compound & case & theory & remark & ⁷³Ge isotropic HF parameter a [MHz] & anisotropic ⁷³Ge hyperfine coupling constant b (A∥ = a + 2b) [MHz] \\
\hline
Ge & S–O defect pair (S$_{\mathrm{Ge}}$–O$_{\mathrm{i}}$), at the measured lattice, charge +1, spin 1/2, about C1 symmetry, nucleus: Ge with 4 Ge at 2.44 to 2.45 Å, 3.94 Å from the atom with the most spin & DD-PBE0 on HSE06 geometries & the isotropic part lacks core polarization & -20.2 & -1.13 \\
argutite (GeO$_{2}$) & Zn at the Ge position (Zn$_{\mathrm{Ge}}$), charge -1, spin 1/2, about D2h symmetry, nucleus: Ge with 6 O at 1.87 to 1.92 Å, 3.42 Å from the atom with the most spin, mean of 4 alike & r2SCAN on HSE06 geometries & the isotropic part lacks core polarization & 3.44 & -0.15 \\